Simulation summary

Within at 0 K, r²SCAN, Ba<sub>2</sub>TiOF<sub>6</sub> (Cc, No. 9) is found to have a max. clamped EO coefficient r<sub>ij</sub> of 24.13 pm/V, a largest clamped electro-optic figure of merit n³r/ε with ε along the field of 10.01 pm/V and a clamped (n³r)_max of 129.9 pm/V.
Within at 0 K, r²SCAN+rVV10, Ba<sub>2</sub>P<sub>6</sub>O<sub>17</sub> (P2<sub>1</sub>, No. 4) is found to have a max. clamped EO coefficient r<sub>ij</sub> of 1.08 pm/V, a largest n³r at constant strain of 4.5 pm/V and a constant-strain n³r normalised by the permittivity along the field for the most favourable direction of 0.65 pm/V.
ScIn<sub>3</sub>S<sub>6</sub> (R3, No. 146) was studied in at 0 K, r²SCAN, where its max. clamped EO coefficient r<sub>ij</sub> equals 1.32 pm/V, its largest clamped electro-optic figure of merit n³r/ε with ε along the field equals 1.55 pm/V and its clamped (n³r)_max equals 28.6 pm/V.
Zr<sub>2</sub>Se<sub>3</sub>S<sub>3</sub> (Pm, No. 6) was studied in at 0 K, r²SCAN+rVV10, where its max. clamped EO coefficient r<sub>ij</sub> equals 3.53 pm/V, its largest n³r at constant strain equals 84.4 pm/V and its largest clamped electro-optic figure of merit n³r/ε with ε along the field equals 8.77 pm/V.
Li<sub>4</sub>ZnTeO<sub>6</sub> (C2, No. 5) was studied in at 0 K, r²SCAN, where its max. clamped EO coefficient r<sub>ij</sub> equals 0.47 pm/V, its largest clamped electro-optic figure of merit n³r/ε with ε along the field equals 0.21 pm/V and its clamped (n³r)_max equals 3.0 pm/V.
CdZn<sub>3</sub>Te<sub>4</sub> (P-43m, No. 215) was studied in at 0 K, r²SCAN, where its max. clamped EO coefficient r<sub>ij</sub> equals 5.05 pm/V, its largest clamped electro-optic figure of merit n³r/ε with ε along the field equals 10.30 pm/V and its clamped (n³r)_max equals 110.2 pm/V.
Mg3ZnTe4 (P-43m) was studied in at 0 K, r²SCAN+rVV10, where its max. clamped EO coefficient r<sub>ij</sub> equals 2.16 pm/V, its largest n³r at constant strain equals 28.4 pm/V and its constant-strain n³r normalised by the permittivity along the field for the most favourable direction equals 3.56 pm/V.
Within at 0 K, r²SCAN, Li2PbMgO4 (Pmn21) is found to have a max. clamped EO coefficient r<sub>ij</sub> of 3.55 pm/V, a largest clamped electro-optic figure of merit n³r/ε with ε along the field of 3.14 pm/V and a clamped (n³r)_max of 27.1 pm/V.
Within at 0 K, r²SCAN, AgAlSiTe<sub>4</sub> (I-4, No. 82) is found to have a max. clamped EO coefficient r<sub>ij</sub> of 5.93 pm/V, a constant-strain n³r normalised by the permittivity along the field for the most favourable direction of 14.24 pm/V and a largest n³r at constant strain of 144.8 pm/V.
Within at 0 K, r²SCAN, AgZnPS4 (Pna21) is found to have a max. clamped EO coefficient r<sub>ij</sub> of 3.25 pm/V, a largest clamped electro-optic figure of merit n³r/ε with ε along the field of 5.32 pm/V and a clamped (n³r)_max of 46.4 pm/V.
Te<sub>2</sub>SO<sub>7</sub> (Pmn2<sub>1</sub>, No. 31) was studied in at 0 K, r²SCAN+rVV10, where its max. clamped EO coefficient r<sub>ij</sub> equals 9.30 pm/V, its largest n³r at constant strain equals 70.8 pm/V and its constant-strain n³r normalised by the permittivity along the field for the most favourable direction equals 4.54 pm/V.
Ag2MgSiTe4 (I-42m) was studied in at 0 K, r²SCAN+rVV10, where its max. clamped EO coefficient r<sub>ij</sub> equals 5.77 pm/V, its clamped (n³r)_max equals 129.7 pm/V and its largest clamped electro-optic figure of merit n³r/ε with ε along the field equals 13.19 pm/V.